Computed values

At the the mean of r2SCAN and BEEF-vdW level, chemisorbed O on 1 ML Ni/Ru(0001) strained by -2.5% shows an O adsorption energy at 1/4 ML coverage of -2.58 eV, a ΔE_ads(O, 1/4 → 1/2 ML) of -1.98 eV, an incremental adsorption energy of O from 1/2 to 1 ML coverage of -0.594 eV, a change in work function at a coverage of 1/4 monolayer of 0.77 eV, a perpendicular O–substrate stretch at θ = 1/4 ML of 438 cm^-1 and an E(swapped) − E(unswapped) for the top two layers under oxygen of 0.21 eV atom⁻¹. According to r2SCAN (our DFT code, free layers: 2, layers: 4, spin orbit: False), O/Re_2ML/Nb(110) (-4.3% strain) has an O adsorption energy at 1/4 ML coverage of -4.19 eV and a ΔE_ads(O, 1/4 → 1/2 ML) of -3.72 eV. At the r2SCAN (our DFT code, four layers) level, oxygen on Co(0001) at -2% strain shows an O adsorption energy at 1/4 ML coverage of -2.67 eV, a ΔE_ads(O, 1/4 → 1/2 ML) of -1.73 eV, an incremental adsorption energy of O from 1/2 to 1 ML coverage of -0.848 eV and a perpendicular O–substrate stretch at θ = 1/4 ML of 530 cm^-1. According to PET-MAD (a learned potential, free layers: 1, layers: 3), chemisorbed O on 1 ML Pt/Ag(111) strained by +3% has an O adsorption energy at 1/4 ML coverage of -3.07 eV, a ΔE_ads(O, 1/4 → 1/2 ML) of -2.08 eV, an incremental adsorption energy of O from 1/2 to 1 ML coverage of -0.468 eV and a perpendicular O–substrate stretch at θ = 1/4 ML of 300 cm^-1. According to PET-MAD (a learned potential), chemisorbed O on 1 ML of Os on Au-covered Pt(111) strained by +5% has an O adsorption energy at 1/4 ML coverage of -5.30 eV, a ΔE_ads(O, 1/4 → 1/2 ML) of -4.00 eV, an incremental adsorption energy of O from 1/2 to 1 ML coverage of -2.98 eV and a perpendicular O–substrate stretch at θ = 1/4 ML of 364 cm^-1. According to r2SCAN (our DFT code, free layers: 2, k points: 12, layers: 4), oxygen on the (0001) face of rhenium with a layer of iridium just beneath the top atomic layer has an O adsorption energy at 1/4 ML coverage of -3.79 eV, a ΔE_ads(O, 1/4 → 1/2 ML) of -3.60 eV, a change in work function at a coverage of 1/4 monolayer of -0.15 eV and a perpendicular O–substrate stretch at θ = 1/4 ML of 529 cm^-1. At the PET-MAD (a learned potential) level, the O-covered Mg–Ag–Mg(0001) surface under a strain of -4.9% shows an O adsorption energy at 1/4 ML coverage of -5.30 eV, a ΔE_ads(O, 1/4 → 1/2 ML) of -5.49 eV, an incremental adsorption energy of O from 1/2 to 1 ML coverage of -5.08 eV and a perpendicular O–substrate stretch at θ = 1/4 ML of 284 cm^-1. At the PET-MAD (a learned potential) level, O/Al(111) at -1.3% strain shows an O adsorption energy at 1/4 ML coverage of -5.41 eV, a ΔE_ads(O, 1/4 → 1/2 ML) of -5.60 eV, an incremental adsorption energy of O from 1/2 to 1 ML coverage of -5.94 eV and a perpendicular O–substrate stretch at θ = 1/4 ML of 409 cm^-1. According to PET-MAD (a learned potential), oxygen on the (110) face of chromium with a layer of zinc just beneath the top atomic layer has an O adsorption energy at 1/4 ML coverage of -6.08 eV, a ΔE_ads(O, 1/4 → 1/2 ML) of -4.89 eV, an incremental adsorption energy of O from 1/2 to 1 ML coverage of -3.98 eV and a perpendicular O–substrate stretch at θ = 1/4 ML of 483 cm^-1. At the r2SCAN (VASP) level, O/Nb(110) at +7.5% strain shows an O adsorption energy at 1/4 ML coverage of -5.60 eV and a change in work function at a coverage of 1/4 monolayer of -0.26 eV. At the PET-MAD (a learned potential) level, O/Ni(111) at +2% strain shows an O adsorption energy at 1/4 ML coverage of -3.68 eV, a ΔE_ads(O, 1/4 → 1/2 ML) of -2.82 eV, an incremental adsorption energy of O from 1/2 to 1 ML coverage of -1.15 eV and a perpendicular O–substrate stretch at θ = 1/4 ML of 520 cm^-1. According to the mean of r2SCAN and BEEF-vdW, the O-covered Ir–Pt–Ir(111) surface under a strain of -1.1% has an O adsorption energy at 1/4 ML coverage of -1.90 eV, a ΔE_ads(O, 1/4 → 1/2 ML) of -1.40 eV, an incremental adsorption energy of O from 1/2 to 1 ML coverage of -0.164 eV, a change in work function at a coverage of 1/4 monolayer of 0.21 eV, a perpendicular O–substrate stretch at θ = 1/4 ML of 532 cm^-1 and an E(swapped) − E(unswapped) for the top two layers under oxygen of 0.095 eV atom⁻¹. At the BEEF-vdW (Quantum ESPRESSO, free layers: 2, layers: 4) level, chemisorbed O on 1 ML of Pt on Ru-covered Re(0001) strained by +4% shows an O adsorption energy at 1/4 ML coverage of -0.913 eV, a ΔE_ads(O, 1/4 → 1/2 ML) of -0.545 eV, an incremental adsorption energy of O from 1/2 to 1 ML coverage of 0.322 eV and a perpendicular O–substrate stretch at θ = 1/4 ML of 380 cm^-1. According to the mean of r2SCAN and BEEF-vdW, oxygen on Ag(111) at +5% strain has an O adsorption energy at 1/4 ML coverage of -0.636 eV, a change in work function at a coverage of 1/4 monolayer of 1.1 eV and an E(swapped) − E(unswapped) for the top two layers under oxygen of 0.00 eV atom⁻¹. According to HSE06 (our DFT code), the O-covered Re–Ru–Re(0001) surface under a strain of +2% has an O adsorption energy at 1/4 ML coverage of -3.96 eV, a ΔE_ads(O, 1/4 → 1/2 ML) of -3.70 eV, an incremental adsorption energy of O from 1/2 to 1 ML coverage of -3.26 eV and a change in work function at a coverage of 1/4 monolayer of 0.14 eV. According to PET-MAD (a learned potential), oxygen on Sc(0001) at -2% strain has an O adsorption energy at 1/4 ML coverage of -7.54 eV, a ΔE_ads(O, 1/4 → 1/2 ML) of -7.17 eV, an incremental adsorption energy of O from 1/2 to 1 ML coverage of -7.17 eV and a perpendicular O–substrate stretch at θ = 1/4 ML of 408 cm^-1.